{"compound": "Pd5Se4", "space_group": "P21/c", "system": "S substituting for Se (site 1 of 2), 1 in 16", "method": "r²SCAN", "ΔE_sub [eV]": -0.05}
{"compound": "monoclinic BaRuO4", "space_group": "P21/c, No. 14", "system": "S incorporated on the O sublattice (S_O) (site 4 of 4), 1-in-16 replacement", "method": "r2SCAN+rVV10", "ΔE_sub [eV]": 1.57}
{"compound": "monoclinic SrRh2As2", "space_group": "P21/c, No. 14", "system": "La incorporated on the Sr sublattice (La_Sr), 1-in-8 replacement", "method": "r2SCAN+D3(BJ)", "remark": "doubtful: it includes the strain energy of another functional's geometry", "ΔE_sub [eV]": -0.38}
{"compound": "beta-gallium sesquioxide", "space_group": "C2/m, No. 12", "system": "Hf incorporated on the Ga sublattice (Hf_Ga) (6-fold site), 1-in-12 replacement", "method": "MACE-MPA-0+D3(BJ) (machine-learned potential)", "ΔE_sub [eV]": -4.10}
{"compound": "tetragonal VNi2Zn", "space_group": "P4/mmm, No. 123", "system": "Cd incorporated on the Zn sublattice (Cd_Zn), 1-in-8 replacement", "method": "r²SCAN", "ΔE_sub [eV]": 1.14}
{"compound": "orthorhombic La2Cu2O5", "space_group": "Pbam, No. 55", "system": "Hf incorporated on the Cu sublattice (Hf_Cu), 1-in-8 replacement", "method": "r²SCAN", "remark": "doubtful", "ΔE_sub [eV]": -6.51}
{"compound": "TiAl3-type TaPd3", "system": "Pt incorporated on the Pd sublattice (Pt_Pd) (site 2 of 2), 1-in-27 replacement", "method": "GGA-PBEsol", "ΔE_sub [eV]": -0.43}
{"compound": "trigonal Mo2SnS6", "space_group": "P3m1, No. 156", "system": "Fe incorporated on the Mo sublattice (Fe_Mo) (site 1 of 2), 1-in-8 replacement", "method": "HSE", "remark": "doubtful: it includes the strain energy of another functional's geometry", "ΔE_sub [eV]": 3.54}